Computed values

r2SCAN+rVV10 gives Sr5Au2N2 in C2/m a density of states at the Fermi level with spin-orbit coupling of 0.32 per eV per atom.

DFT (r2SCAN) predicts that Co₇Pt₆ in No. 166 has a density of states at the Fermi level with spin-orbit coupling of 0.75 per eV per atom and an E_coh with spin-orbit coupling of 4.95 eV/atom.

DFT (r2SCAN) predicts that Sc₈FeSn₂ in No. 71 has a density of states at the Fermi level with spin-orbit coupling of 0.74 per eV per atom.

DFT (r2SCAN) predicts that Hf₂Ni₂Pt in No. 127 has a density of states at the Fermi level with spin-orbit coupling of 0.73 per eV per atom and an E_coh with spin-orbit coupling of 6.02 eV/atom.

DFT (r2SCAN) predicts that Mg₂CoRuSb₂ in No. 72 has a density of states at the Fermi level with spin-orbit coupling of 0.52 per eV per atom.

r2SCAN+rVV10 predicts that Ag₃BiTe₄ in No. 31 has a density of states at the Fermi level with spin-orbit coupling of 0.56 per eV per atom.

DFT (r2SCAN) gives Ti₃CrIr₁₂ in No. 123 a density of states at the Fermi level with spin-orbit coupling of 0.63 per eV per atom and an E_coh with spin-orbit coupling of 6.52 eV/atom.

DFT (r2SCAN) gives Tl2Ba2CuO6 in I4/mmm a density of states at the Fermi level with spin-orbit coupling of 0.06 per eV per atom.

r2SCAN+rVV10 predicts that LaBi₂Cu₂O₄Te₂ in No. 139 has a density of states at the Fermi level with spin-orbit coupling of 0.18 per eV per atom.

DFT (r2SCAN) gives TaCoNi₁₄ in No. 38 a density of states at the Fermi level with spin-orbit coupling of 1.17 per eV per atom and an E_coh with spin-orbit coupling of 4.76 eV/atom.

r2SCAN+rVV10 predicts that YbSe₄Br₆ in No. 2 has a density of states at the Fermi level with spin-orbit coupling of 0.52 per eV per atom.

DFT (r2SCAN) gives ScPd₇Au₄ in No. 2 a density of states at the Fermi level with spin-orbit coupling of 0.34 per eV per atom.